1. HgPdCs2Br6 (#139): DD-r²SCANH calculated max. energy gap near E_F 2.495 eV, calculated energy separation between the highest filled and lowest empty states 2.495 eV